Within SevenNet-l3i5 (machine-learned potential), yttrium scandium aluminum nitride (Y3Sc2Al2N7) [I4/mmm] is found to have a lowest zone-centre optic mode frequency (negative when imaginary) of -304.9 cm-1.

Within DFT-PBEsol, cubic lutetium dihydride is found to have an average DOS within approximately ±0.2 eV of the Fermi level of 0.192 states/eV per atom, an average Fermi velocity of 7.205 10⁵ m/s, a Drude ħω_p (rms average over x, y and z) of 5.129 eV and an orientationally averaged ρλ figure of merit of 13.75 10⁻¹⁶ Ω m².